## Pb₂Sn₆Se₇S (space group Cm), -1% biaxial strain parallel to (010)
r²SCAN+rVV10 results
orientationally averaged effective hole mass (harmonic average): 0.154 m0
strain energy Es: 1.078 meV/atom
mean biaxial stress (tension positive): -0.609 GPa